Computed values

Q: What does r2SCAN+rVV10 give for MgTeO4 in P21/c?
A: The ρ$_{calc}$ is 5.41 g/cc and the cohesion energy is 4.46 eV per atom.